[r²SCAN+D3(BJ)] C16H8Br2As2O2 in P21/c (remark: doubtful: the cells may differ in a second way, such as a distortion that only some of them made, so their differences needn't come from the stated change; without LO-TO splitting): highest optical phonon frequency at Γ = 3630 cm⁻¹